Li2YbTaF8 (I-4); r2SCAN; mean atomic volume 11.4 Å^3/atom
Tl2Cr2VSe6 (thallium chromium vanadium selenide) (C2/m, No. 12); r2SCAN; mean atomic volume 24.5 Å^3/atom